Simulation summary

When the reaction Rh(acac)(CO)2* + O* → Rh(acac)(CO)* + CO2* on Rh(111) precovered with 5.1 O per nm² (1.57 nm² cell, acac: acetylacetonate) is calculated with rev-vdW-DF2 (remark: the barrier may be too low, as DFT didn't follow the whole path; DFT didn't follow the whole path), the r(Rh···C) of the scissile bond in the transition structure is 2.04 angstrom, the C-O bond length in the transition state (forming bond) is 1.66 angstrom, the imaginary frequency of the transition state (magnitude, rigid slab) is 377 cm^-1, the q_ads(TS), net Bader charge is -0.62 e and the zero-point energy contribution to the forward activation barrier is -0.04 eV.
When a free-standing [100] NW (diameter 0.81 nm) of NbAs [#109] (modeled as a periodic Nb5As5 cell of 10 atoms) is calculated with DFT (r2SCAN) (remark: this method missed its lab check on elements' work functions), the WF is 4.12 eV.
When the gas-phase dissociative ionization e⁻ + Te(OH)(OiPr) → Te(OH)⁺ + OiPr + 2 e⁻ is calculated with r²SCAN-D4//ωB97X-D3(BJ) (remark: not checked against measurements), the Eth (thermochemical, 0 K) is 10.83 eV.
We ran r²SCAN+rVV10 on an antiparallel bilayer of SnSe2 with its upper layer shifted 5/12 of the cell's long diagonal from AbC CbA stacking (at +2% biaxial strain, sites lettered from the bottom, anions in capitals, AbC AcB is at 1/3) (remark: not checked against measurements) and found that its energy difference relative to the AbC AcB stacking configuration is 13.24 meV per unit cell, its interlayer distance between facing atomic planes is 3.138 angstrom and its electrostatic potential of the top vacuum region relative to the bottom one is 17.1 mV.
When the reaction [C4H9O3P]H* + MoCl5 → [C4H9O3P]MoCl4* + HCl at a full inhibitor layer of butylphosphonic acid (bound by BuPO3H2 → PC4H10O3* + ½ H2; 5.6 per nm²), less one molecule per cell, on clean TiN(100) surface (1.78 nm² periodic slab model) is calculated with r²SCAN+rVV10 (remark: not checked against measurements; an unconfirmed saddle), the energy of the transition state with respect to the separated reactants is -0.69 eV.
When the gas-phase dissociation SbHMe2⁺ → SbMe2⁺ + H is calculated with ωB97M-V//ωB97X-D3(BJ) (remark: not checked against measurements), the D(0 K) is 2.05 eV.
When polar Pca2₁ HfO2 containing Be on 3.12% of cation sites together with compensating O-site vacancies on 1.56% of O sites ((111) film, 0% biaxial strain, Hf31BeO63 SQS cell, single domain, axis 1 = long axis, axis 3 ∥ P (fluorite reference)) is calculated with DFT (r2SCAN) (remark: not checked against measurements), the elastic constant C44 is 92 GPa, the elastic constant C55 is 83 GPa and the elastic constant C66 is 124 GPa.
When the (Zn_Si–F_i) defect complex in diamond cubic Si [#227] (charge 0, spin 1/2, about Cs symmetry, nucleus: Si with 4 Si at 2.35 to 2.36 Å, 3.68 Å from the atom with the most spin) is calculated with PBEsol on HSE06 geometries, the site spin magnetisation (Voronoi-cell integration) is 0.036 electrons.
When the reaction O-AlMe2* → O-Al(CH2)* + CH4 (hydrogen transfer between ligands; following O-H* + AlMe3 → O-AlMe2* + CH4; the grafted Al is bonded to one O and one OH of the surface) on α-cristobalite SiO2(101) with 4.9 single silanols per nm² (1.63 nm² cell) is calculated with r²SCAN+rVV10 (remark: not checked against measurements; a lower path may exist; other bonds change too), the reverse barrier from the adsorbed products is 4.06 eV.
When a surface Ru atom (bonded to 6 Al and 4 Ru, and to F of the adsorbate; level with the adsorbate-free surface's top heavy atom; one of 2 alike) beside reacted F2 (split into 2 × F (on Al and Ru)) on clean RuAl(110) surface (surface coverage 1.00 nm⁻²) is calculated with RPBE ΔSCF on r²SCAN+rVV10 geometries (remark: its lab check passed, but had no case like this; its calibration, in a metal, may not carry over; other products may be lower), the Ru 3d5/2 binding energy (referenced to the Fermi level, calibrated to one measured line) is 278.57 eV.
When an O vacancy near the interface of HfO2/SiO2 on Si(001) (0.1 Å into the amorphous HfO2 from interface 2, the first interface of SiO2 with HfO2, total charge +1, reaction: H in the O vacancy → the vacancy + H on a nearby anion) is calculated with HISS (remark: one path at one site in one model; not checked against measurements), the forward activation energy is 2.08 eV.
When calcium on a molybdenum site at a coherent twin boundary (CTB) on (112) in Mo [#229] is calculated with RPBE on r²SCAN geometries (remark: not checked against measurements), the segregation energy at the site closest to the fault plane (negative = bound) is -0.123 eV and the segregation energy at the lowest-energy site near the fault (negative = bound) is -0.165 eV.